Within HSE06-D3(BJ)//r²SCAN+rVV10, the reaction RuO4 → RuO4* (in which the surface's Si-N bond parts) at a full inhibitor layer of benzenethiol (bound by PhSH + NH2* → C6H5S* + NH3; 3.4 per nm²), less one molecule per cell, on amorphous Si3N4 with surface densities of 4.3 NH2 and 4.3 NH per nm² (supercell area of 1.16 nm²) (remark: not checked against measurements; its edge-sharing tetrahedra may be unusually reactive; one patch of a glass that a learned potential made; other bonds change too; the slab has a lower form) is found to have a reaction energy before product desorption, relative to the separated reactants of -0.20 eV.

Within transition-state theory on rev-vdW-DF2//r²SCAN+rVV10, the reaction O-H* + Ru(EtCp)2 → O-Ru(EtCp)* + EtCpH (Ru(EtCp)2 = bis(ethylcyclopentadienyl)ruthenium) at a full inhibitor layer of (dimethylamino)trimethylsilane (bound by SiMe3(NMe2) + H* → SiC3H9* + C2H7N; 2.5 per nm²) on disordered RuO2 layer on Ru(0001), with 3.8 OH per nm² (a model of ruthenium's native oxide) (1.57 nm² cell, gas at 10 Pa) (remark: not checked against measurements; a lower path may exist; a surface atom is drawn up, over an unknown barrier; an unconfirmed saddle; its electronic state is in doubt; one patch of a glass that a learned potential made; with estimated vibrations) is found to have an Arrhenius activation energy for reaction from the adsorbed state (250 °C) of 3.34 eV, a log10 of the first-order rate constant for reaction of the adsorbed species, in s⁻¹, at 250 °C of -19.5, a log10(k_−1/s⁻¹) for the reverse step at 250 °C of 5.9 and a lg of the reactive collision probability at the surface at 250 °C of -32.8.

Within r²SCAN with half a core hole, an O atom (neighbours Ga at 1.82 Å (which has 4 O), Ga at 1.89 Å (3 O), In at 2.06 Å (5 O); 3.01 Å from the defect) at an O vacancy (charge 0; the missing O was bonded to 2 In, 1 Ga and 1 Zn; nearest metals Ga at 1.4 Å, Zn at 1.6 Å, In at 2.5 Å, In at 2.9 Å and Ga at 3.1 Å) in InGaZnO4 (amorphous, low density, 5.53 g/cm³) (broadening of 1 eV, energy axis shifted so the ZnO peak matches experiment) (remark: not checked against measurements; a learned potential made the glass) is found to have a cross-section at the top of the only O K-edge NEXAFS peak of 1.18 Mb.

Within LDA on r²SCAN+rVV10 geometries, a free-standing (001) slab of polar orthorhombic (Pca21) Hf0.5Zr0.5O2 with 6 cation layers (polar axis c, Hf and Zr in alternate planes, with 1 × (O²⁻ added on the positive face and O²⁻ taken off on the negative face) per 26 Å² cell, faces named by its polarization as cut) (remark: not checked against measurements; the film left that phase as it relaxed, and what it became depends on the search; rough, as the bare film leaves this phase) is found to have an energy change ΔE on adding charges to the faces of the bare film, per pair (negative if exothermic) of -0.568 eV.

Within r²SCAN+rVV10//rev-vdW-DF2, NH2 adsorbed on Si-terminated tetragonal WSi2(112) (remark: the same calculation in rev-vdW-DF2 missed its lab check) is found to have an energy of formation from NH3(g) and H2(g) of -1.18 eV.

the surface reaction Mo(NH3)Br2(ads) → MoBr2(ads) + NH3(ads) on Mo/N-terminated β-Mo2N(001) was studied in rev-vdW-DF2 (remark: this method puts whole depositions too far uphill; the program warned about an electronic state), where its reaction energy at infinite separation of the adsorbed species equals -0.02 eV.

Within ωB97M-V//PBE0-D3(BJ), the gas-phase reaction Si(NHiPr)(OMe)3 → Si(NH2)(OMe)3 + propene (remark: not checked against measurements) is found to have a molar enthalpy of reaction, Δ_rH_m, at 298 K of 68.5 kJ mol⁻¹, a reaction Gibbs energy, ΔrG, at T = 298 K and p = 1 bar of 13 kJ mol⁻¹, a reaction Gibbs energy, ΔrG, at T = 500 K and p = 1 bar of -27 kJ mol⁻¹ and a reaction Gibbs energy, ΔrG, at T = 700 K and p = 1 bar of -67 kJ mol⁻¹.

Bi_P in single-layer phosphorene without substrate was studied in r²SCAN+rVV10 (remark: not checked against measurements), where its formation energy when neutral (from solid Bi and black P) equals 0.60 eV and its formation energy when neutral (with P from the monolayer itself and the rest from the elements) equals 0.69 eV.

the Σ49 (853)[-111] symmetric tilt grain boundary in bcc W was studied in r²SCAN, where its minimum W-W internuclear distance equals 2.52 Å.

Within ωB97M-V//PBE0-D3(BJ), the gas-phase reaction SiCl3(StBu) → SiCl3 + StBu (remark: not checked against measurements) is found to have a bond-breaking enthalpy at 298 K of 368.6 kJ mol⁻¹, a reaction Gibbs energy, ΔrG, at T = 298 K and p = 1 bar of 314 kJ mol⁻¹, a reaction Gibbs energy, ΔrG, at T = 500 K and p = 1 bar of 274 kJ mol⁻¹ and a reaction Gibbs energy, ΔrG, at T = 700 K and p = 1 bar of 235 kJ mol⁻¹.

an orthorhombic (Pca2_1) Hf0.5Zr0.5O2(001) ferroelectric capacitor with Zr-terminated ZrB2(0001) electrodes at zero bias (8 cation planes thick, ordered alloy, AlB2-type ZrB2 strained to fit the film, abrupt single-domain model, polarization counted from cubic fluorite, planes counted from the interface that the polarization points away from) was studied in r²SCAN+rVV10 (remark: not checked against measurements; the film became distorted at an interface), where its DOS(EF) of cation plane 7 equals 0.069 per eV per cation and its DOS(EF) of cation plane 8 equals 0.26 per eV per cation.

Within r²SCAN+rVV10, wurtzite GaN co-doped with Zn (4.17% of cation sites) and Si (4.17% of cation sites) (zero stress, one Ga44Zn2Si2N48 special quasirandom structure (SQS)) is found to have a mean Ga charge state from Bader partitioning, positive for electron loss of 1.67 e, a mean Zn charge state from Bader partitioning, positive for electron loss of 1.12 e, a mean Si charge state from Bader partitioning, positive for electron loss of 3.14 e and a mean N charge state from Bader partitioning, positive for electron loss of -1.71 e.

CH3* on CH2CHCH2-precovered Mo(110), 2.7 CH2CHCH2 nm⁻² (A = 1.12 nm²) was studied in rev-vdW-DF2, where its shortest adsorbate-to-substrate C–Mo bond distance equals 2.30 Å and its C–H bond length in the adsorbate equals 1.12 Å.

Within transition-state theory on rev-vdW-DF2//r²SCAN+rVV10, the reaction O-H* + MoCl5 → O-MoCl4* + HCl on hydroxylated monoclinic ZrO2(-111), with 4.5 bridging OH per nm² (1.33 nm² cell, gas at 10 Pa) (remark: this method missed its lab check on sticking probabilities; a lower path may exist; with estimated vibrations) is found to have a log10(k_−1/s⁻¹) for the reverse step at 250 °C of 1.7 and a lg of the reactive collision probability at the surface at 250 °C of 0.0.

Within harmonic transition-state theory on RPBE//rev-vdW-DF2, the reaction CH3CH2CH* → CH3CH2C* + H* on Al-terminated γ-TiAl(110) is found to have a log10 k_fwd (s⁻¹) at 200 °C of 9.3, a log10 k_fwd (s⁻¹) at 300 °C of 10.0, a log10 k_fwd (s⁻¹) at 400 °C of 10.5 and a log10 of the reverse rate constant in s⁻¹ at 300 °C, per site at unit coverages of 6.3.

the reaction Si(OH)3-OHf(OH)3 + H2O (aqueous Si–O cleavage, Hf silicate cluster model) (neat H₂O, associative path, 3 added explicit H₂O) was studied in ωB97M-V/SMD//B3LYP-D4 (remark: this method missed its lab check; the metal has fewer neighbors than in many solids, so may react far more easily than its film; the metal may hold too few waters; forms with a further bridge, which can be much lower, were left out), where its overall free-energy barrier ΔG‡ (25 °C, largest climb from the reactants or any earlier minimum) equals 74.9 kJ mol⁻¹ and its base-10 logarithm of the per-bond Eyring rate (s⁻¹) in neat water at 25 °C equals -0.3.

Within PBE0-D3(BJ), the gas-phase reaction SiCl2(NHMe2) → SiCl2 + HNMe2 (remark: not checked against measurements) is found to have a bond-breaking enthalpy at 298 K of 122.8 kJ mol⁻¹ and an entropy of reaction at 298 K and 1 bar of 170 J/(mol K).

Within LAK ΔSCF on r²SCAN geometries, an In atom (neighbours O at 2.13, 2.19, 2.20 and 2.23 Å; H at 1.76 Å; nearest metal In at 3.26 Å; 1.76 Å from the defect) at an O vacancy holding one H (charge -1; as H on metal; the missing O was bonded to 3 In; nearest metals In at 2.1 Å, In at 2.4 Å, In at 2.5 Å, In at 3.2 Å and In at 3.6 Å) in In2O3 in the amorphous state (remark: not checked against measurements; a learned potential made the glass; it may ionize in a larger cell; metals trap two of the electrons, and in HSE06 such forms are almost never as stable as charge +1; includes a lasting rearrangement of the glass; without the cell's charged background, about 0.2 eV higher per unit of positive charge) is found to have an In 3d binding energy relative to the average for indium in the defect-free film of 0.20 eV.

An O atom (bonded to 3 In at 2.08 to 2.16 Å) in non-crystalline In–Ga–Zn oxide with [In]:[Ga]:[Zn] = 3:1:2 (melt-quench model no. 1, without defects) was studied in HSE06 on r²SCAN geometries (remark: such values missed their lab check; a learned potential made the glass), where its oxygen-17 quadrupolar coupling C_Q equals 4.44 MHz.

Within RPBE//rev-vdW-DF2, the dissociation of adsorbed HF into adsorbed F and H on Al-terminated Al3Ti(110) (remark: not checked against measurements) is found to have a reaction energy at infinite separation of the adsorbed species of -1.09 eV.

Within rev-vdW-DF2//r²SCAN+rVV10, the reaction [C4H7O2]* + HfCp(NMe2)3 → NMe2* + [C4H7O2]Hf(C5H5)(NMe2)2* (HfCp(NMe2)3 = (cyclopentadienyl)tris(dimethylamido)hafnium) at a full inhibitor layer of butanoic acid (bound by nPrCOOH → C4H7O2* + ½ H2; 6.3 per nm²), less one molecule per cell, on clean ruthenium (0001) surface (supercell area of 1.57 nm²) (remark: not checked against measurements; a structure isn't fully relaxed; a surface atom is drawn up, over an unknown barrier; from a constrained structure, not a true saddle; its electronic state is in doubt) is found to have a saddle-point energy relative to the isolated reactants of 6.48 eV and a surface reaction barrier starting from the adsorbed state of 6.99 eV.

the gas-phase ion-pair formation e⁻ + Nb(NtBu)H3 → Nb(NtBu)H2⁺ (rearranged) + H⁻ + e⁻ was studied in PBE0-D3(BJ)//ωB97X-D3(BJ) (remark: not checked against measurements; a ground state's spin is unsure), where its 0 K thermochemical limit for the reaction equals 9.16 eV.

polar Pca2₁ Hf0.5Zr0.5O2 containing Ga on 6.25% of cation sites together with compensating O-site vacancies on 1.56% of O sites (zero external stress, one Hf15Zr15Ga2O63 SQS supercell, one domain, index 1 for the long axis and 3 for the polar axis, pointing along P relative to fluorite) was studied in LDA (remark: not checked against measurements), where its elastic stiffness constant C11 equals 362 GPa, its elastic stiffness constant C22 equals 398 GPa, its elastic stiffness constant C33 equals 399 GPa, its elastic stiffness constant C23 equals 139 GPa, its elastic stiffness constant C13 equals 121 GPa and its elastic stiffness constant C12 equals 153 GPa.

Within r²SCAN-D4//ωB97X-D3(BJ), the gas-phase silylation Nb((CH3)3CN)(N(CH3)2)3 + Si2H6 → Nb((CH3)3CN)(N(CH3)2)2(SiH3) + SiH3N(CH3)2 (remark: not checked against measurements) is found to have an activation enthalpy ΔH‡ at 298 K for the singlet pathway from isolated reactants of 48.7 kJ mol⁻¹.